BLYP gives the (110) surface of B2 TiRu (Pm-3m) (10.8 Å film) an electronic density of states near the Fermi level (within about 0.2 eV) of 0.716 states/eV per atom.
r2SCAN predicts that the monoclinic ordered CdS0.75Se0.25(010) surface (C2/m) (9.6 Å film) has an electronic density of states near the Fermi level (within about 0.2 eV) of 0.091 states/eV per atom.